La2Rh3AuGa4 [P-4m2], neutral O_{i} defect, cell size N_atoms = 30
functional: DFT-r2SCAN
largest displacement of a host atom: 0.202 Å

CdZnTe2 [Pmc21], (110) facet, 7.7 Å thick layer
functional: DFT-HSE06
⟨d_NN⟩: 2.645 Å
film thickness (nucleus to nucleus): 5.671 Å
minimum distance between any two atoms: 2.547 Å

TiTaNbIr [F-43m], (110) facet, 11.2 Å thick layer
functional: MS-B86bl
DOS near E_F (about ±0.2 eV): 0.926 states/eV per atom

WIr3Co2 [C2/m], (110) surface, 10.1 Å film
functional: DFT-PBEsol
calculated E_gap: 0.00 eV